Simulation summary

DFT-LDA predicts that iodine at the selenium position (ISe) (next to 1 Ag and 3 Cr) in ZnAgCr4Se8 (space group No. 119) (1 in every 16 substituted) has a density of states within about 0.4 eV of the Fermi energy of 0.292 states/eV per atom, a spin polarization near E_F of 75.73 %, a total magnetization of the cell of 23.04 Bohr magnetons and a largest atomic spin magnetic moment of 3.314 Bohr magnetons.
GGA-PBEsol gives phosphorus at the nitrogen position (PN) in Zr4YN4 (space group No. 87) (1 in every 16 substituted) a density of states within about 0.4 eV of the Fermi energy of 0.346 states/eV per atom.
r2SCAN+SOC predicts that fluorite uranous oxide (remark: doubtful) has a density of states within about 0.4 eV of the Fermi energy of 1.176 states/eV per atom.
DFT-LDA gives Pt substituting for Ru (site 1 of 4) in Ru4Rh (space group P-3m1) (12.5% Pt) a density of states within about 0.4 eV of the Fermi energy of 1.036 states/eV per atom.
r²SCAN predicts that CuAg2BaF8 (space group No. 82) has a density of states within about 0.4 eV of the Fermi energy of 0.242 states/eV per atom, a spin polarization near E_F of 8.11 % and a largest atomic spin magnetic moment of 0.738 Bohr magnetons.
SOGGA predicts that cadmium at the aluminum position (CdAl) (site 1 of 5) in Al7La2Mg (space group No. 115) (1 in every 28 substituted) has a density of states within about 0.4 eV of the Fermi energy of 0.445 states/eV per atom.
LDA (VWN) predicts that magnesium at the scandium position (MgSc) in Pt2RhSc (space group No. 123) (1 in every 8 substituted) has a density of states within about 0.4 eV of the Fermi energy of 0.819 states/eV per atom.
GGA-PBEsol gives HfSnS3Te (space group P3m1) (remark: doubtful) a density of states within about 0.4 eV of the Fermi energy of 0.276 states/eV per atom.
r²SCAN predicts that Sr9Al8SnSi18 (space group P1) (middle pair) has a density of states within about 0.4 eV of the Fermi energy of 0.186 states/eV per atom.
OFR2 predicts that iron at the cobalt position (FeCo) in PdPtCo2Si2 (space group No. 99) (12.5% Fe-doped) has a density of states within about 0.4 eV of the Fermi energy of 0.678 states/eV per atom, a spin polarization near E_F of -26.18 %, a total magnetization of the cell of 4.528 Bohr magnetons and a largest atomic spin magnetic moment of 2.395 Bohr magnetons.
GGA-PBEsol predicts that the neutral aluminum vacancy (VAl) (9-fold site) in Al2La3I2 (space group No. 2) (28-atom simulation cell) has a density of states within about 0.4 eV of the Fermi energy of 0.768 states/eV per atom.
GGA-PBEsol gives a neutral Se vacancy (site 1 of 3) in Sc6ZnSe5 (space group C2/m) (36-atom cell) a density of states within about 0.4 eV of the Fermi energy of 0.481 states/eV per atom.
SOGGA gives AlFe2Si (space group No. 123) a density of states within about 0.4 eV of the Fermi energy of 0.858 states/eV per atom.
GGA-PBEsol gives a neutral P vacancy in SrPt3P (space group Pm) (30-atom cell) a density of states within about 0.4 eV of the Fermi energy of 0.369 states/eV per atom.
GGA-PBEsol predicts that Cu6Pd6Ca (space group No. 12) has a density of states within about 0.4 eV of the Fermi energy of 0.401 states/eV per atom.
r²SCAN predicts that palladium at the gold position (PdAu) in L12 Cu3Au (1 in every 8 substituted) has a density of states within about 0.4 eV of the Fermi energy of 0.267 states/eV per atom.